| formula | symmetry | system | functional | remark | result |
|---|---|---|---|---|---|
| ZnTi$_5$ | P-6m2 | - | PET-MAD-S 1.6 (machine-learned potential) | - | min. optical phonon freq. at Γ (imag. as negative) 44.87 1/cm |
| 1T-TaSe2 | P-3m1 | +2% uniaxial strain along [1-100], other dimensions held | r²SCAN+D3(BJ) | without LO-TO splitting | highest-frequency Γ mode without LO–TO splitting 264 1/cm |
| YZrSnC | P63mc | - | hybrid DFT (HSE06) | - | atomic volume 20 Å^3/atom |
| Ga4PAs2Sb | I-4 | - | r²SCAN+rVV10 | - | calculated E$_{gap}$ 0.9 eV |
| ZrIn$_2$Al | I4/mmm | - | DFT (r2SCAN) | - | ρλ perpendicular to the c-axis 17.57 10⁻¹⁶ Ω m²; (ρλ)_c 18.00 10⁻¹⁶ Ω m² |
| Zr$_2$TiS$_3$H$_3$Br$_3$ | Cm | - | HSE06+D3 | - | calculated E$_{gap}$ 2.3 eV |
| Bi3SbSe2Te4 | R3m | -0.75% uniaxial strain along [1-100] | r²SCAN+D3(BJ) | - | min. optical phonon freq. at Γ (imag. as negative) 15.92 1/cm |
| Nb3CuAu2Zn6 | Cmmm | -3.6% uniaxial strain along [010] | DFT (PBEsol) | - | atomic volume 15 Å^3/atom |
| NaGeAs | P3m1 | - | DFT (PBEsol) | - | atomic volume 23 Å^3/atom |
| NaAgCdGeSe$_4$ | I-4 | +0.5% uniaxial strain along [100] | hybrid DFT (HSE06) | - | cell parameter along the c axis 10.71 Å; density 4.723 g cm⁻³; mean nearest-neighbour distance 2.508 Å; shortest Cd–neighbor distance in the first coordination shell 2.665 Å; longest Cd bond length in the first coordination shell 2.667 Å; mean ε$_{trans}$ -0.215 % |
| Y$_3$Rh$_2$Ag | P4/mmm | +1.5% biaxial strain in the (001) plane | SOGGA | - | average in-plane stress (σ$_{xx}$ + σ$_{yy}$)/2 (tensile > 0) 1.704 GPa |
| MgPtPdSi | Pmmm | on the lattice of MgPtPdGe | hybrid DFT (HSE06) | - | density of states N(E) averaged over approximately E$_F$ ± 0.2 eV 0.338 states/eV per atom; Fermi-surface average of v$_F$ 8.444 10⁵ m/s |
| Hf2TiPt9 | P-3m1 | -2.25% biaxial strain in the (0001) plane, other dimensions held | hybrid DFT (HSE06) | - | calculated E$_{gap}$ 0.0 eV |
| Sc2SbBi | P63/mmc | - | WC | doubtful: it includes the strain energy of another functional's geometry | formation energy -0.9 eV atom⁻¹ |
| triclinic GaPS2Se2 | P1, #1 | on the lattice of AlPS2Se2 | DFT (PBEsol) | - | calculated minimum direct band gap 2.168 eV |
| ZrV3C4 | Pm-3m | on the lattice of TaV3C4 | hybrid DFT (HSE06) | - | min. optical phonon freq. at Γ (imag. as negative) 213.0 1/cm |
| ZrAuAg2 | I-4m2 | - | r²SCAN-L | - | formation energy -0.2 eV atom⁻¹ |
| AgBiOTe | P4/nmm | +1.5% shear strain between [001] and [110] | DFT (PBEsol) | - | min. optical phonon freq. at Γ (imag. as negative) 41.38 1/cm |
| BaSr$_3$Bi$_2$In$_2$S$_{10}$ | Cm | - | DFT (PBEsol) | - | calculated E$_{gap}$ 1.4 eV |
| BaCa$_2$Pb$_3$S$_6$ | C2/m | - | RS-DDH | - | calculated minimum direct band gap 2.458 eV |
| SbSO | I4/mmm | +2% uniaxial strain along [110], other dimensions held | AM05 | - | density of states N(E) averaged over approximately E$_F$ ± 0.2 eV 0.121 states/eV per atom; strain energy per atom 4.342 meV atom⁻¹; axial stress under uniaxial loading (tensile positive) 3.709 GPa |
| MgHgZnSSe$_2$ | Cc | - | r²SCAN+D4 | - | alloy formation enthalpy from the Imm2 parent compounds Mg$_2$ZnSSe$_2$ and Hg$_2$ZnSSe$_2$ 1.342 meV atom⁻¹ |
| AgSc$_2$Au | Fm-3m | on the lattice of MgSc2Au | hybrid DFT (HSE06) | - | density of states N(E) averaged over approximately E$_F$ ± 0.2 eV 0.542 states/eV per atom; Fermi-surface average of v$_F$ 6.237 10⁵ m/s |
| CaGe$_2$Si$_2$ | P6$_3$/mmc | - | PET-OMAD-S (machine-learned potential) | - | min. optical phonon freq. at Γ (imag. as negative) 68.28 1/cm |
| CoCu$_4$Sn | F-43m | - | AM05+SOC | not the ground state; doubtful | largest local spin magnetic moment μ$_{spin}$ 1.322 Bohr magnetons |
| Mg$_7$S$_3$SeTe$_3$ | R3m | - | DFT (r2SCAN) | - | formation energy -1.3 eV atom⁻¹ |
| SnGe$_3$S$_4$ | Pm | +2.4% biaxial strain in the (001) plane, other dimensions held | r²SCAN+rVV10 | - | strain energy per atom 7.521 meV atom⁻¹; average in-plane stress (σ$_{xx}$ + σ$_{yy}$)/2 (tensile > 0) 2.144 GPa |
| Ca$_3$Y | Pm-3m | - | DFT (r2SCAN) | - | atomic volume 40 Å^3/atom |
| Sc$_2$PdAg | Fm-3m | - | DFT (PBEsol) | - | single-crystal elastic constant C44 42.27 GPa; ν (Hill average) 0.353; polycrystalline longitudinal sound velocity 4.749 km/s; S-wave velocity of the polycrystalline material 2.265 km/s; Debye temperature from elastic constants 287.7 K |
| Pt2CdGa | P4/mmm | - | TM | - | formation energy -0.5 eV atom⁻¹ |
| BiTeF | P63mc | -2% biaxial strain in the (0001) plane | DFT (r2SCAN) | without LO-TO splitting | highest-frequency Γ mode without LO–TO splitting 223 1/cm |
| B2 PdCu | Pm-3m | - | DFT (r2SCAN) | - | density of states N(E) averaged over approximately E$_F$ ± 0.2 eV 0.839 states/eV per atom; Fermi-surface average of v$_F$ 3.410 10⁵ m/s |